Relaxed structures from a DFT study of a P vacancy near the interface of Al2O3 on In-terminated InP(001)

They can include metastable forms and reference structures, such as a clean host or a free molecule. Learned potentials proposed many of the starting structures, and made any amorphous part.

A periodic cell (Al58H2In56O98P47, charge -4, net moment 1 μB), relaxed in r2SCAN:
261
Lattice="11.8136 0 0 0 11.8136 0 0.3338 0.4991 31.6408" pbc="T T T"
In 6.487 5.773 0.026
In 0.465 0.183 0.11
O 7.88 10.88 0.146
In 2.8 3.235 0.35
In 9.382 3.5 0.282
In 10.905 6.39 0.331
In 6.099 0.214 0.444
In 8.9 9.305 1.035
In 2.935 9.116 1.075
P 7.529 1.941 1.633
P 4.537 4.795 1.566
P 1.294 7.424 1.78
P 1.392 1.804 1.936
P 7.501 7.373 1.873
P 10.66 10.83 1.941
P 4.601 10.692 2.025
In 9.55 5.882 3.025
In 6.01 3.34 3.126
In 11.445 3.439 3.12
In 8.943 0.423 3.185
In 2.999 6.122 3.174
In 6.03 8.96 3.311
In 0.129 9.133 3.327
In 2.98 0.411 3.352
P 7.583 4.764 4.612
P 4.582 1.848 4.715
P 1.523 4.614 4.654
P 7.516 10.594 4.656
P 10.377 1.766 4.817
P 4.454 7.581 4.755
P 10.438 7.654 4.757
P 1.621 10.608 4.809
In 6.017 0.264 6.113
In 6.054 6.131 6.117
In 0.149 6.168 6.138
In 0.065 0.265 6.189
In 3.03 3.249 6.164
In 8.874 3.248 6.185
In 3.066 9.111 6.24
In 8.956 9.136 6.171
P 10.426 4.72 7.645
P 7.442 1.729 7.687
P 1.565 1.753 7.672
P 4.536 4.703 7.661
P 1.567 7.639 7.707
P 7.457 7.661 7.658
P 4.546 10.628 7.672
P 10.414 10.596 7.701
In 3.031 0.269 9.125
In 8.939 0.272 9.139
In 5.972 3.213 9.134
In 11.882 3.237 9.109
In 3.057 6.158 9.13
In 8.957 6.191 9.104
In 5.99 9.128 9.131
In 11.876 9.106 9.145
P 4.493 1.747 10.634
P 10.415 1.763 10.616
P 1.539 4.715 10.623
P 7.474 4.712 10.597
P 4.517 7.637 10.625
P 1.53 10.61 10.613
P 7.459 10.6 10.631
P 10.412 7.634 10.656
In 2.971 9.078 12.04
In 5.999 0.288 12.086
In 11.866 0.27 12.096
In 3.001 3.228 12.074
In 8.95 3.255 12.072
In 6.007 6.17 12.093
In 11.883 6.159 12.141
In 8.917 9.111 12.097
P 4.466 10.564 13.457
P 1.508 1.789 13.57
P 7.471 1.805 13.555
P 4.506 4.683 13.551
P 10.411 4.67 13.639
P 7.487 7.615 13.62
P 1.524 7.668 13.628
P 10.347 10.623 13.57
In 3.033 0.257 14.9
In 2.995 6.101 15.029
In 5.972 9.183 14.955
In 8.909 0.323 15.055
In 5.938 3.201 15.055
In 8.955 6.129 15.15
In 11.72 9.074 15.072
In 11.872 3.209 15.166
P 4.625 1.501 16.442
P 4.6 7.578 16.429
P 1.417 10.729 16.36
P 7.229 10.82 16.451
P 7.44 4.589 16.623
P 1.564 4.711 16.598
P 10.419 1.655 16.652
P 10.455 7.529 16.711
In 2.902 9.042 17.452
In 8.766 9.174 17.49
In 3.021 2.95 17.644
In 6.307 6.426 17.959
In 0.335 0.409 18.174
In 8.847 2.994 18.158
In 6.007 0.37 18.446
O 1.45 7.855 18.381
In 0.255 6.103 18.457
O 7.272 8.114 18.577
O 1.503 2.009 18.8
O 7.773 1.398 19.129
O 4.416 3.273 19.166
H 9.607 4.06 19.294
O 2.615 10.089 19.313
O 8.582 10.227 19.363
O 3.412 5.968 19.676
O 4.263 0.635 19.759
Al 1.264 8.904 19.759
O 5.574 10.189 19.832
Al 7.098 9.275 19.912
O 0.725 4.567 19.975
Al 4.602 4.778 20.003
O 6.087 5.772 19.973
O 11.377 9.298 20.003
O 11.513 11.748 20.092
Al 1.1 2.886 20.265
Al 10.069 10.618 20.316
Al 3.922 10.79 20.312
Al 4.339 2.185 20.748
O 11.72 6.935 20.712
Al 7.934 1.385 20.937
O 11.373 2.428 21.009
O 6.215 2.132 21.105
Al 3.071 6.768 21.144
O 2.246 8.284 21.116
O 9.495 0.419 21.321
O 2.575 2.878 21.259
Al 0.429 5.47 21.437
O 7.126 8.195 21.37
Al 6.17 6.676 21.544
Al 10.92 8.312 21.531
O 4.73 3.976 21.595
O 9.521 9.522 21.616
O 8.496 3.026 21.688
Al 11.334 0.755 21.786
O 3.129 10.614 21.991
Al 10.221 3.227 22.138
Al 6.652 3.63 22.117
O 7.269 11.905 22.105
O 2.106 5.621 22.16
O 4.515 6.884 22.151
O 4.246 1.118 22.339
O 10.875 4.86 22.412
O 1.194 0.869 22.544
Al 3.029 4.034 22.613
O 6.881 5.393 22.555
Al 2.117 9.22 22.636
O 9.806 7.358 22.658
Al 8.414 8.534 22.678
O 0.301 9.033 22.689
Al 5.922 1.013 22.798
Al 8.91 11.472 22.996
Al 2.812 12.106 22.994
O 10.802 11.422 23.192
O 10.921 2.281 23.461
O 6.456 2.622 23.552
Al 10.184 5.983 23.668
O 1.546 3.697 23.766
O 2.83 8.075 23.805
O 8.467 9.944 23.849
O 4.096 4.707 23.888
Al 0.975 2.005 23.959
Al 3.735 6.518 23.988
O 7.534 7.657 24.008
Al 11.724 10.195 23.993
O 8.777 1.072 24.133
Al 7.173 5.963 24.255
O 1.735 10.305 24.253
O 2.739 1.226 24.523
O 8.865 5.143 24.455
O 6.118 12.187 24.549
O 11.649 6.314 24.623
Al 7.275 1.691 24.784
Al 1.115 5.057 24.906
O 5.226 6.795 24.885
Al 10.218 1.623 25.122
Al 2.326 8.937 25.278
Al 8.088 8.914 25.278
O 12.006 1.365 25.399
Al 4.958 4.572 25.432
O 6.707 4.738 25.439
O 2.543 5.924 25.398
O 10.916 9.522 25.395
O 6.268 9.518 25.542
O 9.369 7.547 25.767
Al 8.445 4.103 25.946
Al 11.285 7.723 25.915
O 10.158 3.304 26.009
Al 6.028 11.201 26.035
Al 3.65 1.378 26.052
O 4.558 2.952 26.13
Al 5.313 8.135 26.065
O 7.774 2.462 26.213
O 1.162 8.28 26.399
O 3.644 8.708 26.393
O 9.666 0.441 26.483
O 0.996 4.224 26.473
O 4.508 11.771 26.67
O 8.486 9.725 26.844
Al 10.189 10.498 26.859
Al 0.714 0.926 26.99
O 4.419 5.307 27.046
Al 2.543 5.046 27.217
O 11.027 6.494 27.244
O 12.033 11.118 27.2
O 2.351 1.401 27.282
Al 11.368 3.559 27.294
Al 9.26 6.63 27.279
O 6.46 7.452 27.257
O 6.889 12.048 27.377
O 8.571 5.041 27.468
Al 8.363 1.272 27.612
Al 2.514 8.042 27.796
Al 4.769 3.594 27.92
O 11.501 1.938 28.026
O 1.816 6.392 28.154
Al 7.523 8.899 28.215
Al 5.487 6.318 28.319
O 10.719 9.414 28.336
O 3.035 3.735 28.393
O 5.909 9.724 28.537
Al 5.364 12.047 28.544
O 4.854 1.989 28.588
O 4.067 7.505 28.577
O 8.719 7.525 28.628
O 8.435 2.676 28.714
O 6.083 4.612 28.67
Al 11.976 6.116 28.68
Al 0.346 10.307 28.746
Al 3.057 1.813 28.929
O 11.668 4.376 28.867
O 1.927 9.469 28.886
Al 7.818 4.253 28.983
O 9.204 12.145 29.049
O 3.654 11.846 29.277
Al 10.705 1.155 29.448
Al 9.877 8.477 29.63
Al 5.081 8.571 29.57
O 8.328 9.605 29.671
O 11.233 7.103 29.848
O 6.077 7.145 29.928
O 11.803 11.62 29.877
Al 2.937 10.48 30.022
Al 8.036 11.263 30.048
O 6.427 12.028 30.027
O 1.781 2.037 30.126
Al 0.637 3.407 30.208
O 8.075 4.905 30.619
O 11.049 2.34 30.736
O 4.102 9.36 30.738
H 4.342 2.745 31.141
O 1.39 4.604 31.208
O 10.32 8.779 31.307
O 2.112 10.898 31.497

A periodic cell (Al58H2In56O98P47, charge -2, net moment 1 μB), relaxed in r2SCAN:
261
Lattice="11.8136 0 0 0 11.8136 0 0.3338 0.4991 31.6408" pbc="T T T"
In 6.477 5.719 0.004
In 0.477 0.152 0.087
O 7.894 10.925 0.106
In 2.776 3.246 0.299
In 6.071 0.167 0.412
In 9.304 3.275 0.372
In 11.005 6.52 0.396
In 2.942 9.113 1.043
In 8.892 9.351 0.999
P 4.522 4.777 1.55
P 7.454 1.868 1.677
P 1.321 7.446 1.816
P 7.405 7.459 1.777
P 1.461 1.735 1.883
P 10.654 10.843 1.945
P 4.589 10.681 2.019
In 11.446 3.292 2.924
In 9.372 6.083 2.913
In 5.976 3.343 3.133
In 8.921 0.382 3.221
In 2.994 6.081 3.186
In 5.996 8.97 3.323
In 0.119 9.156 3.34
In 3 0.386 3.367
P 1.444 4.567 4.572
P 7.605 4.771 4.554
P 4.575 1.846 4.726
P 4.436 7.566 4.748
P 10.425 7.641 4.732
P 7.49 10.576 4.677
P 10.375 1.779 4.777
P 1.623 10.606 4.818
In 6.008 0.264 6.137
In 2.979 3.246 6.131
In 0.127 6.127 6.107
In 6.065 6.128 6.092
In 11.87 0.277 6.175
In 8.889 3.262 6.159
In 3.058 9.097 6.249
In 8.947 9.116 6.174
P 4.525 4.693 7.615
P 1.554 1.747 7.669
P 7.457 1.741 7.672
P 10.42 4.705 7.654
P 1.548 7.611 7.681
P 7.453 7.642 7.657
P 4.539 10.614 7.683
P 10.414 10.591 7.681
In 3.024 0.264 9.127
In 8.941 0.264 9.13
In 5.96 3.211 9.112
In 11.878 3.218 9.121
In 3.061 6.149 9.108
In 8.95 6.177 9.112
In 5.992 9.114 9.138
In 11.876 9.096 9.128
P 4.494 1.744 10.628
P 10.421 1.73 10.636
P 1.545 4.709 10.611
P 7.457 4.699 10.601
P 4.52 7.615 10.628
P 10.416 7.626 10.647
P 1.525 10.597 10.615
P 7.47 10.59 10.631
In 2.983 9.075 12.034
In 11.872 0.24 12.128
In 6.003 0.281 12.075
In 3.001 3.226 12.068
In 8.944 3.236 12.065
In 6.008 6.158 12.115
In 11.888 6.151 12.126
In 8.928 9.097 12.097
P 4.48 10.556 13.459
P 1.514 1.794 13.58
P 7.476 1.785 13.559
P 4.496 4.671 13.574
P 10.412 4.661 13.625
P 7.511 7.6 13.636
P 1.534 7.655 13.62
P 10.364 10.568 13.615
In 3.043 0.256 14.89
In 3.011 6.128 15.038
In 5.997 9.178 14.951
In 8.922 0.31 15.055
In 5.949 3.188 15.058
In 11.777 9.039 15.11
In 11.848 3.2 15.162
In 8.965 6.09 15.162
P 4.638 1.483 16.445
P 4.618 7.595 16.44
P 1.423 10.75 16.368
P 7.284 10.775 16.461
P 7.434 4.583 16.636
P 1.567 4.71 16.592
P 10.409 1.656 16.659
P 10.501 7.459 16.744
In 2.973 9.123 17.449
In 8.816 9.125 17.538
In 3.03 2.933 17.651
In 6.318 6.432 17.968
In 0.319 0.423 18.183
In 8.836 2.99 18.167
O 1.49 7.954 18.364
In 6.03 0.347 18.451
In 0.48 6.16 18.475
O 7.295 8.109 18.602
O 1.494 2.023 18.786
O 7.765 1.398 19.137
O 4.407 3.31 19.159
H 9.595 4.065 19.293
O 2.658 10.148 19.313
O 8.598 10.243 19.357
O 4.29 0.669 19.75
O 3.321 5.975 19.679
Al 1.295 9.002 19.75
O 5.606 10.235 19.813
O 0.662 4.579 19.919
Al 7.118 9.291 19.924
Al 4.549 4.814 20.007
O 6.024 5.819 19.971
O 11.397 9.33 19.993
O 11.514 11.777 20.107
Al 1.08 2.9 20.247
Al 10.073 10.646 20.331
Al 3.952 10.836 20.332
O 11.683 6.922 20.625
Al 4.34 2.219 20.744
Al 7.922 1.404 20.95
O 11.361 2.455 21.004
O 6.209 2.166 21.107
O 2.222 8.315 21.106
O 2.551 2.912 21.239
Al 3.029 6.788 21.16
O 9.485 0.432 21.331
Al 0.384 5.474 21.409
O 7.111 8.216 21.381
Al 10.924 8.314 21.499
O 4.701 3.999 21.592
Al 6.144 6.702 21.552
O 9.521 9.511 21.591
O 8.487 3.044 21.692
Al 11.324 0.789 21.817
O 3.141 10.625 21.996
Al 10.209 3.242 22.143
Al 6.642 3.654 22.124
O 2.05 5.627 22.141
O 4.483 6.891 22.147
O 7.252 11.928 22.112
O 4.232 1.143 22.328
O 10.863 4.872 22.415
O 1.195 0.885 22.547
Al 3.004 4.054 22.611
O 6.86 5.416 22.554
O 9.822 7.362 22.644
Al 2.109 9.236 22.642
Al 8.425 8.539 22.677
O 0.291 9.032 22.677
Al 5.906 1.037 22.806
Al 8.895 11.497 23.01
Al 2.81 12.118 22.996
O 10.791 11.429 23.2
O 10.921 2.267 23.442
O 6.437 2.645 23.56
Al 10.178 6 23.683
O 1.544 3.706 23.779
O 2.817 8.076 23.803
O 8.478 9.954 23.845
O 4.081 4.725 23.889
Al 0.985 2.011 23.971
Al 3.738 6.535 24.012
O 7.553 7.668 24.01
Al 11.708 10.189 23.988
O 8.759 1.1 24.136
O 1.723 10.306 24.245
Al 7.157 5.982 24.261
O 2.739 1.223 24.531
O 8.854 5.153 24.451
O 6.098 0.395 24.555
O 11.646 6.318 24.641
Al 7.256 1.715 24.795
Al 1.116 5.068 24.92
O 5.242 6.82 24.878
Al 10.217 1.627 25.115
Al 2.326 8.947 25.278
Al 8.102 8.922 25.282
O 12.004 1.381 25.407
Al 4.955 4.549 25.426
O 6.701 4.743 25.439
O 2.546 5.935 25.421
O 10.92 9.525 25.407
O 6.283 9.53 25.549
O 9.378 7.544 25.774
Al 8.442 4.113 25.94
Al 11.292 7.73 25.931
O 10.154 3.31 25.994
Al 6.024 11.209 26.033
Al 3.642 1.376 26.064
O 4.557 2.943 26.135
Al 5.326 8.149 26.074
O 7.762 2.476 26.23
O 1.171 8.284 26.404
O 3.652 8.72 26.387
O 9.664 0.442 26.467
O 0.993 4.236 26.487
O 4.505 11.772 26.689
O 8.502 9.718 26.86
Al 10.195 10.502 26.873
Al 0.701 0.94 27.001
O 4.435 5.296 27.048
Al 2.543 5.056 27.231
O 12.017 11.133 27.224
O 2.342 1.412 27.293
Al 11.356 3.571 27.29
O 11.034 6.524 27.281
Al 9.266 6.63 27.287
O 6.484 7.444 27.25
O 6.884 12.054 27.374
O 8.592 5.032 27.476
Al 8.367 1.268 27.594
Al 2.518 8.045 27.79
Al 4.78 3.6 27.925
O 11.484 1.953 28.035
O 1.816 6.4 28.181
Al 7.539 8.882 28.22
Al 5.507 6.303 28.301
O 3.042 3.749 28.408
O 10.733 9.401 28.361
O 5.931 9.699 28.541
Al 5.345 12.066 28.525
O 4.849 1.998 28.593
O 4.082 7.499 28.558
O 8.497 2.656 28.728
O 6.119 4.6 28.678
Al 11.976 6.121 28.711
O 8.73 7.509 28.651
Al 0.341 10.323 28.769
Al 3.044 1.841 28.938
O 11.651 4.384 28.87
O 1.925 9.474 28.88
Al 7.861 4.232 28.99
O 9.195 12.111 29.013
O 3.644 11.867 29.29
Al 10.654 1.181 29.44
Al 5.096 8.549 29.564
Al 9.884 8.47 29.65
O 8.333 9.583 29.699
O 6.082 7.112 29.924
O 11.217 7.053 29.926
O 11.769 11.652 29.89
Al 2.952 10.471 29.998
Al 8.022 11.251 30.012
O 6.41 12.015 30.008
O 1.742 2.06 30.125
Al 0.591 3.421 30.213
O 10.975 2.38 30.744
O 8.139 4.839 30.667
O 4.116 9.352 30.724
H 4.312 2.828 31.023
O 1.314 4.61 31.252
O 10.375 8.829 31.314
O 2.097 10.858 31.466

A periodic cell (Al58H2In56O98P47, charge -1), relaxed in r2SCAN:
261
Lattice="11.8136 0 0 0 11.8136 0 0.3338 0.4991 31.6408" pbc="T T T"
In 0.478 0.121 0.051
O 7.905 10.982 0.065
In 2.788 3.241 0.236
In 6.044 0.154 0.371
In 9.287 3.094 0.465
In 11.052 6.597 0.459
In 2.938 9.12 1.019
In 8.874 9.398 0.956
P 4.51 4.768 1.526
P 7.387 1.83 1.706
P 7.306 7.55 1.678
P 1.548 1.658 1.814
P 1.323 7.478 1.839
P 10.634 10.869 1.938
P 4.576 10.687 1.998
In 11.48 3.081 2.759
In 9.204 6.266 2.864
In 5.941 3.36 3.138
In 8.875 0.349 3.243
In 2.972 6.056 3.173
In 5.948 8.986 3.322
In 0.094 9.191 3.342
In 3.02 0.36 3.386
P 1.348 4.536 4.466
P 7.596 4.804 4.503
P 10.345 1.805 4.726
P 4.555 1.861 4.726
P 4.397 7.562 4.726
P 10.387 7.663 4.704
P 7.444 10.569 4.686
P 1.603 10.618 4.819
In 2.907 3.252 6.086
In 8.878 3.3 6.132
In 0.085 6.113 6.059
In 6.044 6.145 6.075
In 5.981 0.278 6.152
In 11.846 0.305 6.159
In 3.03 9.095 6.25
In 8.917 9.122 6.18
P 7.45 1.768 7.639
P 4.481 4.697 7.559
P 10.399 4.719 7.636
P 1.507 7.597 7.641
P 7.427 7.645 7.647
P 1.524 1.762 7.654
P 4.512 10.617 7.671
P 10.391 10.612 7.652
In 3 0.273 9.119
In 8.922 0.283 9.118
In 5.927 3.226 9.081
In 11.854 3.232 9.12
In 3.037 6.156 9.085
In 8.927 6.185 9.111
In 5.969 9.123 9.137
In 11.854 9.104 9.104
P 10.402 1.74 10.623
P 4.477 1.755 10.603
P 1.53 4.719 10.595
P 7.428 4.703 10.579
P 4.495 7.618 10.607
P 10.398 7.638 10.628
P 1.503 10.6 10.594
P 7.454 10.603 10.611
In 2.966 9.083 12.026
In 11.856 0.247 12.121
In 5.986 0.293 12.065
In 2.987 3.235 12.06
In 8.92 3.246 12.057
In 5.988 6.166 12.106
In 11.873 6.164 12.117
In 8.913 9.109 12.089
P 4.467 10.565 13.445
P 7.46 1.791 13.55
P 1.503 1.798 13.567
P 4.482 4.677 13.565
P 10.398 4.669 13.608
P 7.496 7.608 13.619
P 1.521 7.662 13.61
P 10.351 10.575 13.604
In 3.035 0.264 14.888
In 5.986 9.187 14.946
In 3.002 6.137 15.036
In 8.911 0.317 15.052
In 5.938 3.196 15.058
In 11.768 9.05 15.108
In 11.838 3.209 15.155
In 8.954 6.101 15.156
P 4.635 1.486 16.443
P 4.612 7.601 16.435
P 1.419 10.755 16.367
P 7.279 10.778 16.459
P 7.428 4.59 16.632
P 1.561 4.714 16.588
P 10.404 1.662 16.651
P 10.496 7.466 16.737
In 2.968 9.127 17.452
In 8.812 9.129 17.541
In 3.031 2.938 17.652
In 6.314 6.439 17.971
In 0.316 0.431 18.184
In 8.833 2.993 18.166
O 1.49 7.956 18.371
In 6.034 0.347 18.458
In 0.482 6.163 18.48
O 7.293 8.113 18.607
O 1.496 2.028 18.787
O 7.772 1.397 19.142
O 4.411 3.311 19.161
H 9.593 4.068 19.289
O 2.666 10.145 19.319
O 8.607 10.24 19.365
O 3.334 5.98 19.686
O 4.295 0.669 19.754
Al 1.302 9 19.762
O 5.615 10.238 19.823
O 0.673 4.583 19.924
Al 7.125 9.291 19.935
Al 4.559 4.814 20.01
O 6.035 5.819 19.976
O 11.406 9.332 20.009
O 11.516 11.781 20.108
Al 1.088 2.903 20.251
Al 10.081 10.644 20.339
Al 3.96 10.834 20.338
O 11.69 6.924 20.634
Al 4.346 2.22 20.747
Al 7.933 1.403 20.956
O 11.37 2.457 21.009
O 6.219 2.165 21.115
O 2.232 8.314 21.117
O 2.558 2.913 21.245
Al 3.043 6.79 21.168
O 9.496 0.431 21.344
Al 0.398 5.477 21.415
O 7.123 8.216 21.393
Al 10.933 8.316 21.513
O 4.712 4 21.596
Al 6.157 6.7 21.557
O 9.53 9.515 21.607
O 8.497 3.045 21.698
Al 11.333 0.79 21.823
O 3.15 10.624 22.005
Al 10.22 3.245 22.147
Al 6.653 3.656 22.127
O 7.262 11.928 22.122
O 2.064 5.628 22.151
O 4.497 6.892 22.16
O 4.241 1.146 22.331
O 10.88 4.873 22.426
O 1.204 0.883 22.554
Al 3.017 4.054 22.616
O 6.874 5.417 22.563
O 9.837 7.364 22.664
Al 8.435 8.54 22.691
O 0.301 9.033 22.692
Al 2.119 9.233 22.654
Al 5.916 1.044 22.805
Al 8.903 11.497 23.022
Al 2.821 12.12 22.996
O 10.799 11.433 23.223
O 10.934 2.266 23.445
O 6.445 2.653 23.568
Al 10.2 5.998 23.694
O 1.561 3.705 23.793
O 2.828 8.07 23.817
O 4.094 4.726 23.896
O 8.489 9.954 23.865
Al 0.998 2.011 23.975
Al 3.759 6.535 24.013
O 7.566 7.666 24.028
Al 11.718 10.188 24.003
O 8.761 1.109 24.143
Al 7.182 5.977 24.268
O 1.734 10.301 24.262
O 2.75 1.222 24.534
O 8.874 5.152 24.463
O 6.101 0.402 24.559
O 11.663 6.311 24.667
Al 7.258 1.723 24.804
Al 1.139 5.064 24.937
O 5.252 6.805 24.903
Al 10.234 1.62 25.104
Al 2.343 8.946 25.29
Al 8.12 8.916 25.299
O 12.018 1.383 25.415
Al 4.971 4.56 25.434
O 10.937 9.52 25.429
O 6.722 4.744 25.454
O 2.575 5.92 25.456
O 6.299 9.524 25.569
O 9.395 7.534 25.795
Al 8.459 4.109 25.945
Al 11.311 7.727 25.949
O 10.162 3.301 25.993
Al 6.029 11.207 26.024
Al 3.65 1.383 26.062
O 4.569 2.949 26.144
Al 5.344 8.14 26.092
O 7.762 2.475 26.254
O 1.193 8.273 26.416
O 3.67 8.721 26.402
O 9.679 0.434 26.456
O 1.004 4.237 26.507
O 4.513 11.775 26.698
O 8.523 9.703 26.887
Al 10.209 10.498 26.889
Al 0.705 0.944 27.012
O 4.474 5.286 27.081
Al 2.559 5.057 27.249
O 12.017 11.14 27.25
O 2.349 1.418 27.297
Al 11.358 3.576 27.29
O 11.054 6.545 27.322
Al 9.286 6.621 27.305
O 6.514 7.43 27.264
O 6.89 12.045 27.369
O 8.635 5.009 27.5
Al 8.383 1.246 27.57
Al 2.533 8.037 27.794
Al 4.809 3.598 27.933
O 11.49 1.963 28.048
O 1.83 6.396 28.215
Al 7.562 8.857 28.236
Al 5.544 6.281 28.308
O 3.066 3.751 28.43
O 10.753 9.386 28.395
Al 5.34 12.071 28.501
O 4.86 1.998 28.6
O 4.105 7.486 28.562
O 5.963 9.673 28.567
O 6.182 4.572 28.706
Al 11.989 6.123 28.748
O 8.749 7.484 28.683
O 8.608 2.619 28.75
Al 0.341 10.338 28.797
Al 3.049 1.848 28.935
O 11.648 4.387 28.878
O 1.928 9.472 28.879
Al 7.933 4.194 29.013
O 9.189 12.06 28.973
O 3.647 11.87 29.293
Al 10.587 1.22 29.422
Al 5.118 8.523 29.575
Al 9.901 8.456 29.675
O 8.345 9.554 29.738
O 6.1 7.075 29.935
O 11.722 11.685 29.897
O 11.214 7.005 30.002
Al 2.971 10.455 29.974
Al 8.008 11.232 29.979
O 6.4 12.004 29.985
O 1.736 2.062 30.122
Al 0.582 3.419 30.203
O 8.236 4.765 30.731
O 4.13 9.342 30.722
O 10.935 2.412 30.752
H 4.342 2.836 30.978
O 1.294 4.591 31.272
O 10.41 8.849 31.335
O 2.077 10.821 31.425
In 6.821 6.158 31.634
